Relaxed structures from a DFT study of interstitial O near the interface of SiO2 on the polar faces of Al0.25Ga0.75N

They can include metastable forms and reference structures, such as a clean host or a free molecule. Learned potentials proposed many of the starting structures, and made any amorphous part.

A periodic cell (Al20Ga59H6N75O74Si33), relaxed in r2SCAN:
267
Lattice="11.4786 0 0 -0.4415 11.4701 0 0.8757 -0.6175 24.9292" pbc="T T T"
N 4.883 7.87 0.45
N 2.181 8.839 0.404
N 8.595 7.16 0.485
N 4.615 11.047 0.543
N 9.387 4.154 0.682
N 6.233 4.864 0.735
N 3.261 5.654 0.661
N 0.192 6.406 0.683
N 1.865 0.402 0.848
N 1.02 3.377 0.84
N 10.381 1.152 0.918
N 7.219 1.881 0.869
N 4.128 2.678 0.936
N 10.721 9.568 0.856
N 7.835 10.38 0.853
Ga 1.94 6.997 1.24
Ga 10.376 7.682 1.226
Ga 3.934 9.36 1.178
Ga 6.777 0.062 1.348
Ga 3.735 0.84 1.282
Ga 11.147 4.68 1.336
Ga 8.017 5.414 1.259
O 6.02 7.718 1.346
Al 1.01 10.067 1.285
Ga 9.004 2.391 1.406
Ga 2.771 3.948 1.409
Al 4.987 6.128 1.359
Al 0.597 1.655 1.457
Ga 5.906 3.149 1.499
Ga 7.632 8.595 1.458
Al 9.515 10.904 1.465
N 8.043 5.455 3.249
N 1.996 7.001 3.235
N 10.321 7.711 3.212
N 4.123 9.219 3.169
N 1.119 9.976 3.195
N 6.794 0.076 3.301
N 3.741 0.841 3.263
N 0.645 1.64 3.319
N 2.813 3.983 3.348
N 11.178 4.683 3.283
N 4.991 6.174 3.28
N 9.482 10.812 3.33
N 8.986 2.4 3.352
N 5.92 3.193 3.41
N 7.31 8.522 3.364
Al 5.49 7.975 3.755
Ga 1.968 0.322 3.874
Ga 10.349 1.138 3.948
Ga 4.13 2.643 3.937
Ga 1.043 3.431 3.946
Ga 9.399 4.206 3.927
Al 6.322 4.968 3.918
Al 3.273 5.732 3.91
Ga 0.198 6.47 3.874
Al 2.408 8.745 3.867
Ga 10.806 9.496 3.875
Ga 4.59 11.007 3.905
Ga 7.219 1.867 3.968
Ga 8.584 7.198 3.95
Ga 7.707 10.312 3.978
N 5.446 8.027 5.724
N 1.957 0.336 5.82
N 6.346 4.969 5.816
N 3.245 5.749 5.812
N 2.428 8.732 5.796
N 10.798 9.508 5.822
N 10.341 1.115 5.878
N 7.207 1.837 5.906
N 4.129 2.643 5.879
N 1.011 3.441 5.878
N 9.46 4.209 5.876
N 0.21 6.445 5.851
N 8.562 7.231 5.888
N 7.652 10.326 5.917
N 4.619 11.004 5.874
Al 1.949 6.979 6.422
Al 4.173 9.243 6.428
Al 6.779 0.091 6.497
Ga 3.719 0.834 6.476
Ga 0.64 1.621 6.48
Ga 8.997 2.396 6.465
Ga 5.911 3.186 6.487
Ga 2.798 3.954 6.457
Al 11.202 4.693 6.457
Ga 8.097 5.451 6.532
Ga 5.032 6.256 6.477
Ga 10.338 7.739 6.481
Ga 7.194 8.502 6.484
Ga 1.084 10.027 6.456
Ga 9.464 10.783 6.472
N 11.202 4.666 8.344
N 1.948 6.961 8.324
N 6.776 0.108 8.391
N 3.691 0.882 8.432
N 0.671 1.575 8.424
N 8.994 2.382 8.385
N 5.881 3.225 8.443
N 2.828 3.915 8.392
N 10.305 7.77 8.424
N 4.202 9.227 8.352
N 1.092 10.093 8.423
N 9.466 10.766 8.405
N 8.054 5.439 8.482
N 5.081 6.247 8.485
N 7.154 8.479 8.458
Al 4.134 2.672 8.942
Ga 2.406 8.758 8.917
Ga 10.33 1.104 8.985
Ga 7.223 1.91 9.032
Ga 1.051 3.389 9.045
Ga 9.436 4.163 9.029
Ga 3.296 5.684 9.024
Ga 0.142 6.459 8.954
Ga 7.678 10.279 9.004
Ga 4.576 11.038 9.028
Al 1.978 0.367 9.056
Al 6.334 4.95 9.132
Ga 8.535 7.24 9.106
Al 5.443 8.005 9.145
Ga 10.807 9.536 9.09
N 4.101 2.725 10.778
N 10.316 1.12 10.889
N 9.45 4.101 10.939
N 0.175 6.486 10.879
N 2.382 8.686 10.855
N 7.711 10.288 10.925
N 2.008 0.39 11.008
N 7.268 1.915 10.984
N 1.009 3.307 10.992
N 3.222 5.719 11.013
N 4.547 11.021 11.02
N 6.328 4.93 11.096
N 8.555 7.243 11.05
N 5.361 8.077 11.143
N 10.851 9.577 11.09
Al 1.898 6.953 11.189
Ga 6.81 0.109 11.524
Ga 3.821 1.002 11.521
Ga 11.215 4.67 11.532
Ga 9.451 10.829 11.54
Al 0.566 1.536 11.575
Al 9.034 2.368 11.567
Ga 5.831 3.08 11.582
Ga 1.201 10.051 11.595
Ga 2.767 3.891 11.654
Ga 8.173 5.406 11.661
Ga 7.235 8.537 11.691
Al 3.962 9.334 11.654
Ga 4.989 6.213 11.797
Ga 10.35 7.738 11.751
O 5.058 1.965 13.035
O 2.659 9.763 13.107
O 11.719 0.945 13.192
H 2.82 3.791 13.173
O 6.948 -0.066 13.297
O 9.315 2.125 13.259
O 11.388 5.132 13.274
H 10.548 7.851 13.266
O 8.688 5.249 13.381
O 7.526 8.91 13.463
O 4.983 6.033 13.625
O 9.089 11.029 13.758
Si 10.299 1.072 13.971
Si 7.501 10.404 14.05
Si 10.077 5.232 14.194
Si 5.189 2.265 14.646
O 3.251 7.693 14.586
Si 2.988 9.277 14.676
O 6.367 3.407 14.76
Si 4.123 6.36 14.949
O 4.384 10.033 14.903
O 3.719 2.714 15.155
O 10.138 3.997 15.23
O 2.985 5.23 15.24
O 10.086 6.549 15.176
O 10.622 1.453 15.508
O 5.596 1.009 15.565
O 6.907 10.467 15.569
O 1.139 3.238 15.683
Si 2.673 3.75 15.824
O 1.878 9.536 15.823
O 7.733 5.593 15.883
Si 5.359 10.907 15.855
Si 11.054 2.952 16.019
Si 7.1 4.079 16.055
O 5.019 6.606 16.32
Si 8.93 6.669 16.282
O 8.619 8.267 16.515
O 10.905 9.65 16.642
O 8.109 3.015 16.738
O 5.89 4.284 17.123
Si 0.951 9.39 17.165
Si 9.456 9.393 17.348
O 4.854 10.557 17.343
O 2.943 3.793 17.396
O 10.601 3.064 17.583
Si 5.558 5.781 17.647
O 8.601 10.75 17.624
O 9.443 6.18 17.741
O 1.054 7.934 17.919
Si 9.042 2.972 18.075
O 1.412 10.542 18.231
O 6.889 6.29 18.474
O 4.356 5.657 18.712
Si 3.108 4.62 18.753
O 9.855 8.913 18.849
Si 5.343 -0.461 18.897
O 8.85 1.594 18.873
Si 8.396 5.786 18.916
Si 8.448 0.041 18.951
O 1.801 5.544 18.997
O 6.873 -0.074 19.148
O 4.46 0.89 19.104
O 8.546 4.173 19.063
Si 1.346 7.069 19.289
Si 1.655 -0.352 19.75
O 3.396 3.443 19.813
O 4.418 9.726 19.786
O 2.069 1.201 19.942
O 2.558 7.827 20.042
Si 3.562 1.858 20.07
Si 9.925 9.846 20.185
O 11.162 10.877 20.176
O 8.855 6.509 20.28
O 11.528 6.892 20.268
O 8.627 10.788 20.265
Si 3.231 9.13 20.722
O 2.123 10.303 20.806
Si 10.138 7.13 21.056
O 10 8.725 21.328
O 4.312 1.871 21.499
O 5.79 -0.272 22.041
O 3.578 8.712 22.262
Si 5.235 1.127 22.576
O 10.044 6.463 22.559
O 6.148 8.597 22.957
O 5.348 4.149 23.208
O 1.486 7.293 23.201
O 11.44 4.278 23.26
O 2.711 4.621 23.295
O 4.574 6.539 23.305
O 6.428 1.897 23.366
O 10.168 1.911 23.382
O 8.752 4.098 23.375
O 1.545 0.915 23.485
O 7.368 6.262 23.465
Si 2.589 8.396 23.53
Ga 6.009 10.313 23.462
Si 6.023 7.196 23.63
O 8.71 8.336 23.624
O 1.883 9.874 23.644
O 10.335 10.369 23.576
O 7.736 10.882 23.583
O 4.123 0.593 23.712
Ga 7.004 3.673 23.733
Ga 1.181 5.541 23.652
Si 8.938 6.753 23.708
Si 10.181 3.459 23.793
Si 4.163 5.019 23.782
Ga 11.282 0.609 23.865
Si 2.685 -0.062 24.014
Si 8.879 9.872 24
H 1.924 2.75 24.744
H 8.057 1.236 24.772
H 11.538 9.051 24.764
H 5.109 2.109 24.852

A periodic cell (Al20Ga59H6N75O74Si33, charge +2), relaxed in r2SCAN:
267
Lattice="11.4786 0 0 -0.4415 11.4701 0 0.8757 -0.6175 24.9292" pbc="T T T"
N 2.334 8.853 0.443
N 8.512 7.179 0.488
N 3.353 5.807 0.593
N 9.437 4.164 0.659
N 6.28 4.898 0.692
N 0.195 6.457 0.674
N 7.252 1.905 0.824
N 1.08 3.431 0.817
N 5.487 8.076 0.825
N 10.769 9.577 0.841
N 7.806 10.393 0.798
N 1.938 0.448 0.859
N 10.438 1.157 0.903
N 4.149 2.723 0.89
N 4.595 11.11 1.044
Ga 8.062 5.408 1.24
Ga 1.952 7.049 1.234
Ga 10.33 7.717 1.219
Ga 2.836 4.052 1.343
Ga 11.185 4.716 1.318
Al 5.068 6.211 1.266
Ga 7.31 8.57 1.337
Ga 4.056 9.32 1.309
Al 1.071 10.093 1.265
Ga 6.829 0.111 1.363
Ga 3.721 0.935 1.41
Al 0.646 1.693 1.442
Ga 9.052 2.401 1.366
Al 9.523 10.892 1.416
Ga 5.931 3.185 1.46
N 8.067 5.473 3.227
N 5.048 6.271 3.203
N 1.998 7.046 3.229
N 10.306 7.743 3.201
N 1.122 10.018 3.194
N 6.809 0.12 3.338
N 0.655 1.679 3.309
N 8.998 2.429 3.319
N 2.845 4.053 3.299
N 11.198 4.715 3.266
N 7.213 8.525 3.279
N 4.111 9.256 3.317
N 9.469 10.828 3.293
N 3.728 0.918 3.37
N 5.932 3.239 3.378
Ga 1.945 0.354 3.9
Ga 10.351 1.157 3.917
Ga 4.144 2.729 3.949
Ga 1.072 3.475 3.921
Ga 9.422 4.232 3.906
Al 6.345 5.016 3.885
Al 3.3 5.798 3.871
Ga 0.194 6.504 3.86
Ga 8.554 7.241 3.894
Al 5.462 8.019 3.869
Al 2.382 8.784 3.905
Ga 10.803 9.525 3.852
Ga 7.707 10.302 3.938
Ga 4.591 11.058 3.942
Ga 7.239 1.922 3.96
N 1.951 0.365 5.842
N 6.343 5.001 5.792
N 3.258 5.788 5.785
N 0.207 6.475 5.84
N 8.549 7.267 5.85
N 5.442 8.049 5.782
N 2.41 8.762 5.828
N 10.79 9.537 5.808
N 10.339 1.139 5.859
N 7.21 1.869 5.901
N 4.134 2.688 5.889
N 1.021 3.474 5.86
N 9.462 4.236 5.861
N 7.647 10.338 5.891
N 4.618 11.04 5.905
Ga 2.798 3.999 6.449
Al 11.204 4.723 6.442
Al 1.945 7.002 6.42
Al 6.783 0.115 6.493
Ga 3.716 0.871 6.484
Ga 0.634 1.658 6.472
Ga 9.004 2.424 6.453
Ga 5.919 3.222 6.485
Ga 8.098 5.484 6.506
Ga 5.031 6.27 6.497
Ga 10.328 7.764 6.459
Ga 7.2 8.525 6.501
Al 4.158 9.277 6.452
Ga 1.067 10.052 6.469
Ga 9.459 10.807 6.455
N 11.196 4.686 8.335
N 1.942 6.974 8.326
N 6.776 0.126 8.392
N 3.684 0.907 8.439
N 0.661 1.598 8.42
N 8.988 2.4 8.378
N 5.879 3.244 8.443
N 2.821 3.94 8.389
N 10.294 7.788 8.415
N 4.194 9.248 8.369
N 1.077 10.113 8.433
N 9.454 10.783 8.397
N 8.046 5.461 8.466
N 5.073 6.262 8.496
N 7.15 8.498 8.472
Al 4.127 2.694 8.938
Ga 0.135 6.478 8.947
Ga 2.395 8.777 8.92
Ga 10.323 1.12 8.981
Ga 7.218 1.924 9.033
Ga 1.044 3.409 9.034
Ga 9.429 4.185 9.014
Ga 3.289 5.705 9.033
Ga 7.672 10.299 9.016
Ga 4.57 11.058 9.036
Al 1.97 0.387 9.061
Al 6.329 4.97 9.136
Ga 8.531 7.252 9.105
Ga 10.795 9.552 9.09
Al 5.432 8.022 9.158
N 4.087 2.748 10.778
N 10.302 1.13 10.886
N 9.441 4.112 10.929
N 0.159 6.5 10.884
N 2.368 8.701 10.851
N 7.697 10.299 10.937
N 1.998 0.403 11.014
N 7.255 1.924 10.987
N 0.994 3.318 10.988
N 3.208 5.733 11.023
N 4.533 11.032 11.027
N 6.316 4.943 11.103
N 8.54 7.253 11.059
N 10.835 9.589 11.102
Al 1.885 6.972 11.193
N 5.347 8.082 11.159
Ga 6.79 0.12 11.541
Ga 3.811 1.019 11.532
Ga 11.203 4.68 11.528
Al 0.553 1.542 11.577
Al 9.021 2.377 11.572
Ga 5.82 3.092 11.583
Ga 2.753 3.908 11.639
Ga 1.194 10.063 11.612
Ga 9.434 10.841 11.562
Ga 8.152 5.41 11.666
Ga 10.335 7.748 11.742
Ga 7.212 8.55 11.707
Al 3.945 9.342 11.664
Ga 4.971 6.221 11.829
O 5.029 1.949 13.014
O 2.614 9.726 13.118
O 11.697 0.93 13.185
H 2.773 3.796 13.171
O 6.93 -0.056 13.314
O 9.311 2.131 13.262
O 11.363 5.088 13.284
H 10.507 7.845 13.273
O 8.673 5.174 13.38
O 7.499 8.916 13.479
O 4.942 5.998 13.653
O 9.063 11.027 13.763
Si 10.283 1.065 13.973
Si 7.471 10.409 14.074
Si 10.06 5.174 14.212
Si 5.146 2.235 14.631
O 3.213 7.647 14.626
Si 2.964 9.234 14.683
O 6.341 3.355 14.765
O 4.383 9.972 14.848
Si 4.09 6.315 14.991
O 3.668 2.688 15.109
O 10.038 6.512 15.164
O 10.127 3.971 15.283
O 2.95 5.187 15.29
O 5.528 0.973 15.545
O 10.604 1.418 15.513
O 6.865 10.467 15.596
O 1.116 3.202 15.756
O 1.88 9.527 15.849
Si 5.293 10.875 15.834
Si 2.657 3.699 15.866
O 7.711 5.509 15.883
Si 11.032 2.902 16.063
Si 7.074 3.998 16.073
Si 8.89 6.593 16.29
O 4.989 6.535 16.369
O 8.569 8.193 16.521
O 10.894 9.524 16.641
O 8.078 2.92 16.758
O 5.879 4.208 17.147
Si 0.949 9.344 17.179
Si 9.446 9.293 17.333
O 4.681 10.544 17.292
O 2.995 3.682 17.427
O 10.558 2.957 17.626
O 8.643 10.683 17.64
Si 5.54 5.698 17.688
O 9.421 6.102 17.742
O 1.11 7.908 17.957
Si 8.998 2.878 18.104
O 1.31 10.53 18.248
O 6.884 6.212 18.502
Si 3.1 4.516 18.789
O 4.363 5.539 18.776
Si 4.772 10.99 18.843
Si 8.363 -0.053 18.891
O 8.781 1.489 18.923
Si 8.39 5.702 18.934
O 9.794 8.82 18.852
O 6.801 -0.242 19
O 1.792 5.461 18.954
O 4.428 0.906 19.121
O 8.52 4.085 19.085
Si 1.389 6.988 19.292
Si 1.532 -0.436 19.786
O 4.266 9.738 19.759
O 3.301 3.36 19.893
O 2.049 1.065 20.074
O 2.626 7.664 20.092
O 10.978 10.893 20.133
Si 3.521 1.785 20.167
Si 9.852 9.746 20.176
O 8.896 6.41 20.296
O 11.564 6.849 20.266
O 8.388 10.562 20.305
Si 3.154 9.05 20.724
O 1.885 10.06 20.804
Si 10.179 7.047 21.054
O 9.99 8.652 21.322
O 6.032 -0.133 21.581
O 4.284 1.764 21.592
O 6.475 8.379 21.845
Ga 6.886 10.15 21.802
O 3.651 8.774 22.264
Si 5.387 1.004 22.511
O 10.148 6.417 22.572
Si 6.238 7.349 23.04
O 5.404 4.125 23.199
O 4.804 6.594 23.161
O 1.606 7.316 23.226
O 6.516 1.85 23.315
O 8.826 4.058 23.344
O 11.544 4.259 23.266
O 2.82 4.745 23.251
O 7.455 6.254 23.268
O 7.739 10.698 23.296
O 10.294 1.893 23.363
O 1.715 0.895 23.481
O 4.377 0.269 23.638
Ga 1.247 5.567 23.644
O 8.814 8.309 23.575
Si 2.708 8.411 23.562
O 10.367 10.387 23.598
Ga 7.068 3.649 23.669
Si 4.29 5.125 23.696
Si 8.992 6.721 23.672
O 1.938 9.844 23.741
Si 10.267 3.445 23.768
Ga 11.426 0.601 23.853
Si 2.847 -0.097 24.017
Si 8.905 9.847 23.964
O 6.247 8.23 24.459
H 8.048 1.251 24.728
H 1.966 2.787 24.72
H 11.601 9.05 24.748
H 5.132 2.073 24.803

A periodic cell (Al20Ga59H6N75O74Si33, charge -1, net moment 1 μB), relaxed in r2SCAN:
267
Lattice="11.4786 0 0 -0.4415 11.4701 0 0.8757 -0.6175 24.9292" pbc="T T T"
N 2.314 8.787 0.467
N 4.658 11.018 0.587
N 9.413 4.082 0.706
N 6.296 4.877 0.737
N 5.462 7.887 0.674
N 3.328 5.681 0.768
N 0.172 6.406 0.776
N 1.914 0.371 0.891
N 7.247 1.869 0.879
N 1.052 3.352 0.886
N 10.801 9.525 0.926
N 7.795 10.31 0.868
N 10.402 1.065 0.982
N 4.168 2.665 0.971
Ga 4.117 9.248 1.212
Ga 3.782 0.814 1.317
Ga 8.1 5.426 1.258
Ga 1.94 6.978 1.305
Al 1.088 10.028 1.327
Ga 6.817 0.063 1.369
Ga 9.044 2.346 1.425
Ga 11.148 4.652 1.375
Al 5.07 6.139 1.395
N 8.537 7.292 1.437
Ga 10.375 7.696 1.429
Ga 7.179 8.559 1.421
Al 0.618 1.61 1.486
Ga 5.954 3.163 1.51
Ga 2.809 3.934 1.452
Al 9.506 10.798 1.487
N 4.122 9.197 3.236
N 1.138 9.966 3.247
N 6.796 0.076 3.326
N 3.757 0.827 3.301
N 11.193 4.655 3.331
N 5.043 6.194 3.308
N 2.012 6.98 3.3
N 0.656 1.61 3.353
N 9.003 2.362 3.382
N 5.929 3.182 3.43
N 2.834 3.966 3.391
N 8.054 5.363 3.355
N 10.388 7.713 3.408
N 7.124 8.521 3.396
N 9.466 10.756 3.366
Ga 1.985 0.305 3.902
Al 3.299 5.719 3.929
Ga 8.534 7.192 3.851
Al 5.426 7.966 3.925
Al 2.407 8.732 3.911
Ga 10.827 9.496 3.947
Ga 4.6 10.99 3.931
Ga 10.348 1.09 3.956
Ga 7.233 1.857 3.986
Ga 4.151 2.624 3.958
Ga 1.054 3.404 3.97
Ga 9.412 4.17 3.972
Al 6.35 4.944 3.965
Ga 0.219 6.434 3.953
Ga 7.677 10.271 3.983
N 3.255 5.734 5.84
N 5.417 8.003 5.837
N 2.426 8.72 5.848
N 1.965 0.322 5.854
N 10.343 1.094 5.9
N 7.21 1.822 5.932
N 4.137 2.627 5.907
N 1.019 3.418 5.908
N 9.472 4.185 5.929
N 6.332 4.951 5.866
N 0.222 6.417 5.925
N 8.54 7.23 5.868
N 10.804 9.513 5.892
N 7.645 10.306 5.94
N 4.621 10.987 5.91
Al 6.782 0.076 6.515
Ga 3.723 0.823 6.497
Ga 0.64 1.601 6.495
Ga 9.001 2.376 6.483
Ga 5.917 3.167 6.513
Ga 2.803 3.937 6.47
Al 11.209 4.668 6.492
Ga 8.102 5.453 6.523
Ga 5.026 6.225 6.537
Al 1.955 6.963 6.456
Ga 10.318 7.721 6.467
Ga 7.199 8.484 6.508
Al 4.158 9.24 6.487
Ga 1.088 10.019 6.495
Ga 9.453 10.771 6.496
N 6.774 0.099 8.415
N 0.667 1.562 8.445
N 8.991 2.365 8.407
N 2.827 3.905 8.411
N 11.206 4.649 8.377
N 1.954 6.952 8.36
N 10.295 7.759 8.432
N 4.196 9.225 8.403
N 9.456 10.76 8.435
N 3.688 0.875 8.457
N 5.882 3.213 8.473
N 8.051 5.434 8.495
N 5.075 6.235 8.535
N 7.151 8.47 8.491
N 1.094 10.086 8.464
Ga 2.401 8.748 8.947
Ga 10.329 1.096 9.003
Ga 7.223 1.898 9.048
Al 4.131 2.664 8.957
Ga 9.431 4.152 9.026
Ga 0.137 6.452 8.952
Ga 7.671 10.268 9.023
Al 1.976 0.363 9.079
Ga 1.053 3.374 9.059
Al 6.335 4.94 9.146
Ga 3.29 5.669 9.051
Ga 8.534 7.231 9.119
Ga 10.801 9.524 9.089
Ga 4.575 11.039 9.05
Al 5.443 7.999 9.17
N 4.091 2.723 10.791
N 10.313 1.119 10.913
N 9.444 4.093 10.937
N 0.168 6.482 10.88
N 2.377 8.677 10.887
N 2.001 0.394 11.029
N 7.263 1.911 11.006
N 1.005 3.298 11.007
N 3.21 5.711 11.035
N 7.705 10.283 10.95
N 4.547 11.025 11.036
N 6.317 4.926 11.115
N 8.552 7.239 11.073
N 10.848 9.577 11.094
Al 1.888 6.945 11.202
N 5.359 8.076 11.169
Ga 6.805 0.107 11.544
Ga 3.814 0.999 11.548
Ga 11.209 4.665 11.515
Ga 9.45 10.824 11.53
Al 0.561 1.535 11.601
Al 9.028 2.369 11.582
Ga 5.821 3.074 11.581
Ga 8.167 5.396 11.65
Ga 1.196 10.054 11.598
Ga 2.759 3.884 11.668
Ga 10.355 7.738 11.749
Ga 7.234 8.534 11.716
Al 3.962 9.341 11.655
Ga 4.973 6.212 11.802
O 5.012 1.918 13.026
O 2.652 9.845 13.088
O 11.71 0.962 13.226
H 2.808 3.782 13.186
O 6.954 -0.055 13.318
O 9.303 2.131 13.277
O 11.383 5.127 13.259
H 10.587 7.871 13.256
O 8.672 5.175 13.365
O 7.525 8.915 13.492
O 4.907 6.051 13.633
O 9.084 11.036 13.814
Si 10.284 1.082 13.995
Si 7.501 10.413 14.077
Si 10.066 5.235 14.162
O 3.112 7.71 14.512
Si 5.152 2.256 14.624
Si 2.973 9.314 14.63
O 6.331 3.406 14.673
O 4.422 9.973 14.85
Si 4.004 6.398 14.918
O 3.691 2.73 15.138
O 10.03 6.607 15.064
O 2.905 5.241 15.248
O 10.146 4.055 15.251
O 5.546 0.999 15.55
O 10.583 1.485 15.532
O 6.885 10.479 15.591
O 1.111 3.229 15.722
O 7.626 5.718 15.732
Si 2.643 3.749 15.829
O 1.914 9.665 15.791
Si 5.325 10.893 15.833
Si 7.031 4.188 15.928
Si 11.018 2.98 16.042
Si 8.865 6.75 16.152
O 4.866 6.721 16.289
O 8.642 8.355 16.456
O 10.945 9.709 16.564
O 8.053 3.177 16.666
O 5.786 4.381 16.956
Si 0.983 9.445 17.114
Si 9.493 9.486 17.273
O 4.758 10.541 17.3
O 2.946 3.762 17.396
O 8.653 10.856 17.534
O 10.524 3.111 17.594
Si 5.453 5.849 17.553
O 9.362 6.166 17.575
O 1.141 7.946 17.755
Si 8.944 3.08 18.027
O 6.798 6.377 18.31
O 1.408 10.539 18.253
Si 3.092 4.606 18.745
O 4.325 5.66 18.682
O 8.668 1.689 18.776
Si 8.293 5.879 18.759
O 9.912 9.054 18.781
Si 8.426 0.106 18.851
O 1.781 5.542 18.938
Si 4.878 10.983 18.856
O 6.874 -0.174 19.039
O 8.449 4.28 19.022
O 4.502 0.902 19.084
Si 1.36 7.096 19.148
Si 1.687 -0.352 19.78
O 3.412 3.445 19.816
O 4.399 9.72 19.77
O 2.13 1.189 19.96
O 8.722 6.792 19.991
O 11.459 7.019 19.989
O 2.546 7.827 19.958
Si 3.615 1.858 20.077
Si 9.93 9.969 20.14
O 8.65 10.929 20.176
O 11.186 10.964 20.207
Si 3.231 9.084 20.715
Si 10.07 7.253 20.761
O 2.122 10.26 20.829
O 9.95 8.805 21.243
O 4.38 1.849 21.49
O 5.79 -0.331 22.091
O 9.977 6.368 22.094
O 3.612 8.579 22.216
Si 5.256 1.089 22.604
O 6.201 8.572 23.136
O 8.732 3.802 23.165
O 11.504 4.176 23.23
O 7.371 6.179 23.234
O 5.321 4.092 23.295
O 1.533 7.257 23.276
O 6.446 1.846 23.39
O 2.736 4.691 23.424
Si 8.986 6.54 23.35
O 1.56 0.811 23.526
O 10.251 1.834 23.454
Ga 6.082 10.314 23.518
O 7.852 10.729 23.483
O 4.703 6.554 23.559
Si 2.693 8.314 23.563
O 4.134 0.608 23.738
Ga 7.025 3.641 23.716
Ga 1.124 5.517 23.741
O 8.897 8.113 23.737
O 2.037 9.81 23.686
O 10.406 10.23 23.676
Si 10.191 3.417 23.784
Si 6.191 7.169 23.815
Ga 11.299 0.498 23.931
Si 4.204 5.031 23.896
Si 8.934 9.699 24.024
Si 2.734 -0.111 24.061
O 9.742 5.723 24.483
H 8.103 1.244 24.782
H 1.945 2.731 24.789
H 11.599 8.943 24.833
H 5.131 2.093 24.885
